* VTiNa2O5 (Cmc21, No. 36): r2SCAN+U mh* along a 3.3 m0, b-axis hole mass mh,b 17 m0
* RuNiF5 (C2/c, No. 15): r2SCAN+U effective hole mass mh parallel to [101] 1.7 m0, effective hole mass mh parallel to [10−1] 45 m0
* olivine-type CoPO4: r2SCAN+U b-axis hole mass mh,b 3.0 m0, mh* along a 10 m0, hole eff. mass (c direction) 14 m0
* TiK2I2Cl4 (I4/mmm, No. 139): r2SCAN+rVV10 hole effective mass in the ab plane 2.3 m0, hole eff. mass (c direction) 0.76 m0
* GeOF2 (Pnna, No. 52): r2SCAN+rVV10 b-axis hole mass mh,b 4.7 m0, mh* along a 11 m0
* NbLi3O4 (Pmn21, No. 31): r2SCAN hole eff. mass (c direction) 4.8 m0, mh* along a 5.0 m0, b-axis hole mass mh,b 16 m0
* Ti2LiO4 (C2/m, No. 12): r2SCAN+U effective mass of holes at 2° to the a-axis 0.73 m0, b-axis hole mass mh,b 5.6 m0, effective hole mass along a direction tilted 2° from the normal to the a–b plane 18 m0
* C30H24CuN6O10S2 (P-1, No. 2): r2SCAN+rVV10 hole effective mass at 5° from the b axis 9.6 m0, hole eff. mass (14° from c) 41 m0
* CrEr2S4 (Pca21, No. 29): r2SCAN b-axis hole mass mh,b 1.5 m0, mh* along a 3.7 m0, hole eff. mass (c direction) 4.3 m0
* Sr6CdZrB6O18 (R-3, No. 148): r2SCAN hole effective mass in the ab plane 7.2 m0, hole eff. mass (c direction) 6.1 m0
* ordered Rb0.5K0.5ScS2 (P-6m2, No. 187): r2SCAN hole effective mass in the ab plane 0.57 m0
* IrS2Br (R-3m, No. 166): r2SCAN hole effective mass in the ab plane 0.95 m0, hole eff. mass (c direction) 0.73 m0